r2SCAN-D4//ωB97X-D3(BJ) gives the CF3⁻ + Ga(CF3)2 fragmentation channel in DEA to gaseous Ga(CF3)3 (remark: not checked against measurements) a 0 K thermochemical limit for the reaction of 1.19 eV. PBE0-D3(BJ)//ωB97X-D3(BJ) predicts that gas-phase negative ion formation via e⁻ + TaHF → TaH⁻ + F (remark: not checked against measurements; a ground state's spin is unsure) has a 0 K thermochemical limit for the reaction of 5.59 eV. ωB97M-V//ωB97X-D3(BJ) predicts that the gas-phase dissociative electron attachment e⁻ + RhMeF → RhMe + F⁻ (remark: not checked against measurements; a ground state's spin is unsure) has a 0 K thermochemical limit for the reaction of 0.55 eV. r2SCAN-D4//ωB97X-D3(BJ) gives the gas-phase dissociative ionization e⁻ + ZrH3 → ZrH2⁺ + H + 2 e⁻ (remark: not checked against measurements) a 0 K thermochemical limit for the reaction of 10.12 eV. CCSD(T)//ωB97X-D3(BJ) predicts that the MoCl(NH2)⁺ + O + 2e⁻ channel in electron ionization of gaseous MoOCl(NH2) (remark: not checked against measurements; some of this molecule's thresholds have a large triples correction; a ground state's spin is unsure) has a 0 K thermochemical limit for the reaction of 14.30 eV. r2SCAN-D4//ωB97X-D3(BJ) predicts that the gas-phase dissociative electron attachment e⁻ + ZnEt(NHMe) → Zn(NHMe)⁻ + C2H5 (remark: not checked against measurements) has a 0 K thermochemical limit for the reaction of 1.54 eV. ωB97M-V//ωB97X-D3(BJ) predicts that the gas-phase dissociative ionization e⁻ + SiClI2 → SiI2 + Cl⁺ + 2 e⁻ (remark: not checked against measurements) has a 0 K thermochemical limit for the reaction of 15.86 eV. B2GP-PLYP-D3(BJ)//ωB97X-D3(BJ) predicts that the gas-phase dissociative ionization e⁻ + TeO2Cl2 → TeO2Cl + Cl⁺ + 2 e⁻ (remark: not checked against measurements) has a 0 K thermochemical limit for the reaction of 15.19 eV.